{"compound": "gaseous Ni(dmap)", "system": "name: (1-dimethylamino-2-propoxo)nickel", "method": "ωB97M-V//ωB97X-D3(BJ)", "remark": "a ground state's spin is unsure", "ΔE_relax (anion, neutral geometry → anion geometry) [eV]": -0.14}